formula & space group & functional & result \\
\hline
orthorhombic Y$_2$LiCsTe$_4$ & #63 & r²SCAN+rVV10 & quadrupole coupling size (Li) 0.053 MHz; highest NQR line (Li) 0.028 MHz; field gradient Vzz (Y) -1.57 ×10²¹ V/m²; field gradient's asymmetry (Y) 0.62 \\
rhombohedral ScNi$_2$SbO$_6$ & #146 & r²SCAN+U & quadrupole coupling size (Sb) 17.3 MHz; highest NQR line (Sb) 5.19 MHz \\
orthorhombic MnCr$_{14}$V & #65 & DFT-r2SCAN & quadrupole coupling size (Mn) 11.2 MHz; highest NQR line (Mn) 3.29 MHz \\
monoclinic Au$_6$PdHf & #12 & DFT-r2SCAN & quadrupole coupling size (Pd) 27.8 MHz; highest NQR line (Pd) 8.33 MHz \\
tetragonal Ni$_2$La & #141 & DFT-r2SCAN & quadrupole coupling size (Ni) 4.75 MHz; highest NQR line (Ni) 2.38 MHz \\
trigonal YSrKCl$_6$ & #163 & r²SCAN+rVV10 & quadrupole coupling size (Cl) 6.42 MHz; highest NQR line (Cl) 3.65 MHz \\
rhombohedral Ti$_3$ZrSe$_8$ & #166 & r²SCAN+rVV10 & quadrupole coupling size (Ti) 11.7 MHz; highest NQR line (Ti) 2.50 MHz \\
monoclinic PbCaSr$_2$Br$_8$ & #10 & r²SCAN+rVV10 & quadrupole coupling size (Ca) 0.610 MHz; highest NQR line (Ca) 0.118 MHz; field gradient Vzz (Pb) 5.55 ×10²¹ V/m²; field gradient's asymmetry (Pb) 0.60 \\
trigonal GaMgLaGe$_2$ & #156 & DFT-r2SCAN & quadrupole coupling size (Mg) 1.58 MHz; highest NQR line (Mg) 0.473 MHz; field gradient Vzz (Ga) -2.62 ×10²¹ V/m²; field gradient's asymmetry (Ga) 0.00; quadrupole coupling size (Ga) 10.8 MHz; highest NQR line (Ga) 5.42 MHz \\
orthorhombic MgSrGe$_3$ & #63 & DFT-r2SCAN & quadrupole coupling size (Mg) 2.44 MHz; highest NQR line (Mg) 0.660 MHz \\
monoclinic CaFe$_2$HP$_3$O$_{12}$ & #14 & r²SCAN+U & quadrupole coupling size (H) 0.234 MHz; highest NQR line (H) 0.182 MHz \\
tetragonal TiZrPbRaO$_6$ & #99 & DFT-r2SCAN & quadrupole coupling size (Zr) 56.5 MHz; highest NQR line (Zr) 16.9 MHz; field gradient Vzz (Ti) -4.45 ×10²¹ V/m²; field gradient's asymmetry (Ti) 0.00; quadrupole coupling size (Ti) 26.6 MHz; highest NQR line (Ti) 5.70 MHz \\
hexagonal AlNiLa$_3$S$_7$ & #173 & DFT-r2SCAN & quadrupole coupling size (Ni) 4.68 MHz; highest NQR line (Ni) 2.34 MHz; field gradient Vzz (Al) -0.34 ×10²¹ V/m²; field gradient's asymmetry (Al) 0.00; quadrupole coupling size (Al) 1.20 MHz; highest NQR line (Al) 0.361 MHz \\
monoclinic Ga$_2$Au$_7$Cu$_2$ & #12 & DFT-r2SCAN & quadrupole coupling size (Ga) 15.4 MHz; highest NQR line (Ga) 8.76 MHz \\
tetragonal AuMnTi$_2$ & #123 & DFT-r2SCAN & quadrupole coupling size (Mn) 4.38 MHz; highest NQR line (Mn) 1.32 MHz \\
tetragonal FeBaAsO & #129 & DFT-r2SCAN & quadrupole coupling size (O) 0.600 MHz; highest NQR line (O) 0.180 MHz \\
C14H13NO6Zn & P-1 & r²SCAN+rVV10 & quadrupole coupling size (Zn) 9.63 MHz; highest NQR line (Zn) 2.60 MHz \\
monoclinic UNa$_2$O$_2$Cl$_4$ & #12 & r²SCAN+rVV10 & quadrupole coupling size (Cl) 11.4 MHz; highest NQR line (Cl) 6.35 MHz \\
orthorhombic Bi$_2$CoSc$_5$ & #55 & DFT-r2SCAN & quadrupole coupling size (Bi) 113 MHz; highest NQR line (Bi) 18.5 MHz \\
tetragonal YLi$_2$AsO & #123 & DFT-r2SCAN & quadrupole coupling size (O) 1.16 MHz; highest NQR line (O) 0.349 MHz \\
ZrTiSe & P4/nmm & DFT-r2SCAN & quadrupole coupling size (Ti) 7.17 MHz; highest NQR line (Ti) 1.54 MHz; field gradient Vzz (Se) 2.54 ×10²¹ V/m²; field gradient's asymmetry (Se) 0.00 \\
ScNiGa & C2/m & DFT-r2SCAN & quadrupole coupling size (Ni) 16.8 MHz; highest NQR line (Ni) 8.41 MHz; field gradient Vzz (Ga) 6.57 ×10²¹ V/m²; field gradient's asymmetry (Ga) 0.70; quadrupole coupling size (Ga) 27.2 MHz; highest NQR line (Ga) 14.7 MHz \\
tetragonal PtMoTa$_2$ & #123 & DFT-r2SCAN & quadrupole coupling size (Mo) 3.18 MHz; highest NQR line (Mo) 0.955 MHz \\
orthorhombic GaSrGe & #44 & DFT-r2SCAN & quadrupole coupling size (Ge) 26.5 MHz; highest NQR line (Ge) 4.41 MHz \\
LiBiAs2O7 & C2 & DFT-r2SCAN & quadrupole coupling size (Bi) 142 MHz; highest NQR line (Bi) 23.5 MHz; field gradient Vzz (As) 15.4 ×10²¹ V/m²; field gradient's asymmetry (As) 0.19; quadrupole coupling size (As) 116 MHz; highest NQR line (As) 58.2 MHz \\
hexagonal Sn$_4$Co$_6$B & #194 & DFT-r2SCAN & quadrupole coupling size (B) 0.228 MHz; highest NQR line (B) 0.114 MHz \\
orthorhombic TaBaRbS$_4$ & #62 & r²SCAN+rVV10 & quadrupole coupling size (Ba) 42.1 MHz; highest NQR line (Ba) 24.0 MHz; field gradient Vzz (Ta) -2.68 ×10²¹ V/m²; field gradient's asymmetry (Ta) 0.95; quadrupole coupling size (Ta) 206 MHz; highest NQR line (Ta) 39.8 MHz \\
rubidium carnallite (RbMgCl$_3$·6H$_2$O) & - & DFT-r2SCAN & quadrupole coupling size (Mg) 1.15 MHz; highest NQR line (Mg) 0.328 MHz \\
ZnK₂Rb₂P₂ & R-3m & r²SCAN+rVV10 & quadrupole coupling size (K) 4.73 MHz; highest NQR line (K) 2.37 MHz; field gradient Vzz (Zn) -17.0 ×10²¹ V/m²; field gradient's asymmetry (Zn) 0.00; quadrupole coupling size (Zn) 50.2 MHz; highest NQR line (Zn) 15.1 MHz \\
trigonal NiRbCs$_2$Br$_6$ & #164 & r²SCAN+U+rVV10 & quadrupole coupling size (Rb) 21.0 MHz; highest NQR line (Rb) 10.5 MHz; field gradient Vzz (Ni) 0.14 ×10²¹ V/m²; field gradient's asymmetry (Ni) 0.00; quadrupole coupling size (Ni) 0.535 MHz; highest NQR line (Ni) 0.267 MHz \\
tetragonal ZnNi$_2$Ti$_5$Zr$_2$ & #127 & DFT-r2SCAN & quadrupole coupling size (Ni) 25.9 MHz; highest NQR line (Ni) 13.0 MHz; field gradient Vzz (Zn) -0.73 ×10²¹ V/m²; field gradient's asymmetry (Zn) 0.00; quadrupole coupling size (Zn) 2.16 MHz; highest NQR line (Zn) 0.647 MHz \\
monoclinic ZrMn$_2$Na$_3$Se$_6$ & #12 & DFT-r2SCAN & quadrupole coupling size (Zr) 11.8 MHz; highest NQR line (Zr) 3.55 MHz \\